hybrid DFT (HSE06) gives a S–Cu defect pair (S_{O}–Cu_{i}) in monoclinic hafnium dioxide (P21/c) (charge 0, spin 1/2, on the O site with 3 Hf at a mean 2.08 Å, about C1 symmetry, nucleus: O with 4 Hf at 2.14 to 2.28 Å, 3.01 Å from the atom with the most spin) (remark: this charge is never the stable one) a smallest-magnitude principal value of the ¹⁷O hyperfine tensor of -7.26 MHz, an intermediate-magnitude principal value of the ¹⁷O hyperfine tensor of -7.45 MHz, a largest-magnitude principal value of the ¹⁷O hyperfine tensor of -29.1 MHz and a core spin-polarisation contribution to A_iso(¹⁷O) of 5.39 MHz.